First-principles data

compound  space group  system  functional  result
BaPt2As2  C2/m  -  r2SCAN  mean Bader charge on barium atoms 1.42 e; mean Bader charge on platinum atoms -0.60 e; mean Bader charge on arsenic atoms -0.11 e
MgFeIr2  Fm-3m  -  r2SCAN  bulk modulus K 211 GPa
Y3ScO6  Ia-3  -  r2SCAN  EFG tensor eigenvalue V$_{zz}$ for Y -7.87 ×10²¹ V/m²; asymmetry parameter of the electric field gradient at Y 0.98; EFG tensor eigenvalue V$_{zz}$ for Sc 4.18 ×10²¹ V/m²; asymmetry parameter of the electric field gradient at Sc 0.00; absolute value of eQV_zz/h at the scandium nucleus 22.3 MHz; position of the highest-frequency peak in the scandium NQR spectrum 4.77 MHz
Gd4ZrO4Se4  C2/m  -  r2SCAN  ΔH$_f$ -3.0 eV atom⁻¹
B4 Ni2 Ti1  Immm  -  r2SCAN  lightness (L*) 78; CIELAB a* (+ red, − green) 3; b* coordinate in CIELAB colour space 7; CIELAB chroma C* 8
Ga2 Pd5 Sc1  I4/mmm  -  r2SCAN  ħω_p 3.84 eV; Fermi velocity v$_F$ (rms) 6.17 ×10⁵ m/s; ρ$_{0λ}$ product 22.0 ×10⁻¹⁶ Ω m²; minimum plasma frequency 3.07 eV; ω$_p$,max 4.17 eV; resistivity–mean free path product along the best axis 18.5 ×10⁻¹⁶ Ω m²
SrAg2CrF8  P2/m  -  r2SCAN  site-averaged Cr spin moment (incl. induced contributions) 1.99 μ_B
Ca2 Ga1 Sb1 Se5  Cmc2$_1$  121Sb Mössbauer spectroscopy  r2SCAN+rVV10  antimony isomer shift referenced to InSb -7.63 mm/s; Sb quadrupole coupling constant 3.23 mm/s; EFG tensor eigenvalue V$_{zz}$ for Sb -7.36 ×10²¹ V/m²; asymmetry parameter of the electric field gradient at Sb 0.27
Ba1 Ca3 Pd1  Cm  -  r2SCAN  worst-axis resistivity scaling figure of merit ρ$_0$ × λ 45.7 ×10⁻¹⁶ Ω m²; degree of spin polarization of the current 1 %
Pd2 Sn1 Sr2  C2/c  -  r2SCAN  modulus of elasticity in shear 22.3 GPa; tensile modulus 59.0 GPa; Poisson's coefficient ν 0.32; ρ$_{calc}$ 6.59 g/cm3; bulk modulus B 55.7 GPa; universal anisotropy 0.26
Mn1 O6 W1 Zn2  R3  -  r2SCAN+U  second-order elastic constant C$_{11}$ 249 GPa; second-order elastic constant C$_{12}$ 118 GPa; second-order elastic constant C$_{13}$ 88.5 GPa; second-order elastic constant C$_{33}$ 225 GPa; second-order elastic constant C$_{44}$ 51.9 GPa; second-order elastic constant C$_{14}$ 9.3 GPa
K6Ti2OS6  P21/c  -  HSE06  calculated band-gap energy 3.6 eV
As2 Ni1 Sr2  C2/m  -  r2SCAN  lightness (L*) 70; CIELAB a* (+ red, − green) -5; b* coordinate in CIELAB colour space 8; CIELAB chroma C* 9
As1 Cl3 Sr2 Yb1  P4/mmm  -  r2SCAN+rVV10  average QTAIM atomic volume of Sr 18.8 Å^3; average QTAIM atomic volume of Yb 18.7 Å^3; average QTAIM atomic volume of As 41.9 Å^3; average QTAIM atomic volume of Cl 35.6 Å^3
Cs2MoSCl5  I4mm  -  r2SCAN+U+rVV10  m* of holes parallel to the (001) plane 11 m_e; hole effective mass along the c axis 7.5 m_e
Cr1 P3 Sr3  Cmce  -  r2SCAN+rVV10  m*$_h$,a 2.0 m_e; effective mass of holes in the b direction 2.2 m_e; hole effective mass along the c axis 3.1 m_e
Al1 Ca2 O5 Ti1  Cc  -  r2SCAN+U  electron DOS effective mass 1.0 m_e; N$_C$ (300 K) 2.7e+19 per cm³; ΔE to next CB (same spin) 0.50 eV; spin splitting between the conduction band edges 0.44 eV; effective mass of a hole (m*$_h$) 8.2 m_e; hole DOS effective mass 12 m_e
As1 Ge1 P1 Sr2  P2$_1$/m  -  r2SCAN+rVV10  lightness (L*) 66; CIELAB a* (+ red, − green) 0.00; b* coordinate in CIELAB colour space 6; CIELAB chroma C* 6
Sc2MnSnC  P4/mmm  -  r2SCAN  volume-normalised absorption cross-section of a small spherical particle in water over 400–700 nm 14 μm²/μm³; volume-normalised absorption cross-section of a small spherical particle in water over 700–1350 nm 5.7 μm²/μm³
Al1 Ba1 In2  Cmcm  -  r2SCAN  d$_{NN}$(In–Al) 2.89 Å; d$_{NN}$(Ba–In) 3.53 Å
Ag2 S5 Sr2 Zr1  C2/m  -  r2SCAN  electron DOS effective mass 0.85 m_e; N$_C$ (300 K) 2e+19 per cm³; energy distance from the lowest conduction band to the next 1.39 eV; effective mass of a hole (m*$_h$) 0.64 m_e; hole DOS effective mass 0.76 m_e; effective density of states for holes at T = 300 K 1.7e+19 per cm³
Ge1 Ni2 Yb1  P6$_3$/mmc  -  r2SCAN  bandwidth of hyperbolic dispersion 0.00 eV; mean imaginary part of the interband dielectric function from 800 to 2500 nm 33
C$_8$H$_7$Cl$_4$N$_2$O$_2$  P2$_1$/m  -  r2SCAN+rVV10  Fermi-level DOS projected onto C 2p orbitals (per eV per C atom) 0.069; Fermi-level DOS projected onto H 1s orbitals (per eV per H atom) 0.001; Fermi-level DOS projected onto O 2p orbitals (per eV per O atom) 0.18; Fermi-level DOS projected onto N 2p orbitals (per eV per N atom) 0.001; Fermi-level DOS projected onto Cl 3p orbitals (per eV per Cl atom) 0.024
Cr1 Mo1 Nb2  Imma  -  r2SCAN  Fermi-level density of states 0.72 per eV per atom
Fe3Pd3Pt2  Pmmm  -  r2SCAN  volume magnetization μ$_{0M}$ 1.20 T; spin polarization of the density of states at the Fermi level -45 %
Cu5 Sc1 Sn2  P4/mmm  -  r2SCAN  imaginary part of the interband dielectric function at 0.5 eV 55; imaginary part of the interband dielectric function at 0.75 eV 34; imaginary part of the interband dielectric function at 1 eV 28; imaginary part of the interband dielectric function at 1.25 eV 35; imaginary part of the interband dielectric function at 1.5 eV 42; imaginary part of the interband dielectric function at 2 eV 21
Mn4SiSb2  I4/mcm  -  r2SCAN  n(Mn 3d) per atom summed over filled states 5.7; occupied Mn 3d band centre relative to E$_F$ -2.99 eV; n(Si 3p) per atom summed over filled states 3.3; occupied Si 3p band centre relative to E$_F$ -4.53 eV; n(Sb 5s) per atom summed over filled states 1.7; occupied Sb 5s band centre relative to E$_F$ -9.90 eV
Ag1 Ge1 Y2  P2$_1$/m  -  r2SCAN  EFG tensor eigenvalue V$_{zz}$ for Ag 13.9 ×10²¹ V/m²; asymmetry parameter of the electric field gradient at Ag 0.52; EFG tensor eigenvalue V$_{zz}$ for Ge 0.98 ×10²¹ V/m²; asymmetry parameter of the electric field gradient at Ge 0.41; absolute value of eQV_zz/h at the germanium nucleus 4.66 MHz; position of the highest-frequency peak in the germanium NQR spectrum 0.766 MHz
RbGeSbSe3  P21/m  -  r2SCAN+rVV10  ΔH$_f$ -0.6 eV atom⁻¹
Cu1 Fe4 Ta1  F$\bar{4}$3m  -  r2SCAN  real part of the dielectric function at 633 nm 0.20; optical dielectric constant (imaginary part, 633 nm) 27
Br2 Cl4 Rb2 U1  C2/m  -  r2SCAN+U shifted to the HSE06 gap  refractive index along the b axis at 589 nm 1.71; n (E ∥ c, λ = 589 nm) 1.72; n(589 nm) for E ⊥ bc 1.74
Ca1 La1 Pd5 Sb2  P4/mmm  -  r2SCAN  bandwidth of hyperbolic dispersion 0.00 eV; mean imaginary part of the interband dielectric function from 800 to 2500 nm 34